Compound	Space group	Case	Method	Remark	Result	experiment
CuAu-I-type Ga2SbAs	-	-0.8% (100) biaxial strain	PET-OMat-S (machine-learned potential)	-	total energy per atom referenced to zero strain 1.239 meV per atom; average in-plane stress (tensile positive) -0.925 GPa	-
RuPtNi2Al8	C2	+2.25% shear strain between [010] and [100]	GGA-PBE	-	DOS within ~0.4 eV of E_F 0.453 states/eV per atom; total energy per atom referenced to zero strain 1.248 meV per atom; shearing stress (τ) 1.165 GPa	-
Ta3AlC2 MAX phase	-	-	RPBE	-	DOS within ~0.4 eV of E_F 0.202 states/eV per atom	-
Mn2Al2PbGe	P4mm	-	DFT-LDA	-	mean atomic volume 15.7 Å^3/atom	-
B2 NiMn	Pm-3m	-	DFT-LDA	-	magnetization M 2.10 μ_B/atom	-
RuNi3Ge3Si	Pm	-	SevenNet-0 (machine-learned potential)	doubtful: it relaxed to a cell whose proportions differ from the given one's by over 8%	mean atomic volume 13.6 Å^3/atom	-
BaSrTi2O6	Pm	+1.2% (001) biaxial strain	GGA-PBE	doubtful	direction-averaged hole mass m_h (harmonic mean) 1.248 mₑ	-
YScAl2O6	P-3m1	-	MACE-MPA-0+D3(BJ) (machine-learned potential)	-	formation energy per atom -3.46 eV/atom	-
rocksalt AlAs	Fm-3m	-	MACE-MPA-0 (machine-learned potential)	-	bulk modulus 82 GPa	AlAs (cubic, F-43m): bulk modulus 78 GPa
AuBr	I41/amd	under 4 GPa	GGA-PBE	-	direction-averaged hole mass m_h (harmonic mean) 0.315 mₑ	-
ZrGa3	I4/mmm	-	r2SCAN meta-GGA	without LO-TO splitting	highest phonon wavenumber at q = 0 (without LO–TO splitting) 251 cm-1	-
Nb2CN	R-3m	-1% (10-10) biaxial strain	GGA-PBE	-	theoretical E_gap 0.00 eV	-
YSc2N3	I4/mmm	-2.25% biaxial strain in the (110) plane, other dimensions held	BLYP	-	theoretical E_gap 0.00 eV	-
wurtzite BeTe	P63mc	-	SevenNet-0 (machine-learned potential)	-	mean atomic volume 22.8 Å^3/atom	-
Ru6CN2	P312	-	SevenNet-0 (machine-learned potential)	doubtful: it relaxed to a cell whose proportions differ from the given one's by over 8%	formation energy per atom 0.39 eV/atom	-
InGaAl2N4	P-42m	-	GGA-PBE	-	length of lattice vector a 4.598 Å; c-axis lattice parameter 4.593 Å; mass density 5.037 g/cm³; average nearest-neighbor distance ⟨d_NN⟩ 1.960 Å; shortest In–neighbor distance in the first coordination shell 2.129 Å; maximum first-shell bond length around indium 2.129 Å	-
PtAg3	Cmmm	on the lattice of CoAg3	GGA-PBEsol	-	DOS within ~0.2 eV of E_F 0.321 states/eV per atom; mean Fermi speed 9.671 10⁵ m/s	-
Cu4S2TeSe	P-6m2	-	GGA-PBEsol	-	formation energy per atom -0.04 eV/atom	-
InGaZnO4	R3m	+1% uniaxial strain along [11-20], other dimensions held	PBE+D3(BJ)	-	direction-averaged hole mass m_h (harmonic mean) 0.956 mₑ; total energy per atom referenced to zero strain 0.944 meV per atom; uniaxial normal stress (compression negative) 2.385 GPa	-
rocksalt BaTe	-	uniaxial strain ∥ [111]: -3%	PBE+D3(BJ)	-	theoretical smallest valence-to-conduction band gap at the same k-point 1.809 eV	-
Na2H8AsPO10	Pm	under 3 GPa	LAK	doubtful: the cell isn't fully relaxed	mean atomic volume 9.1 Å^3/atom	-
HfZrO4	Pmmn	+1.6% uniaxial strain along [001]	PET-OMat-S (machine-learned potential)	-	mean atomic volume 11.5 Å^3/atom	-
pyrite TiO2	-	-	SevenNet-0 (machine-learned potential)	-	Voigt–Reuss–Hill shear modulus 99.17 GPa; VRH-averaged elastic modulus E 260.6 GPa; C11 388.4 GPa; C12 155.4 GPa; C44 89.03 GPa; Voigt-Reuss-Hill Poisson ratio ν_VRH 0.314	TiO2 (phase not stated): Poisson's ratio 0.28 (polycrystal, 298 K); TiO2 (tetragonal): shear modulus 113 GPa (polycrystal, 293 K), Young's modulus 287 GPa (293 K, polycrystal average from single-crystal data)
PbFe2SnO6	P4/mmm	under 1.5 GPa	GGA-PBE	-	mean atomic volume 11.5 Å^3/atom	-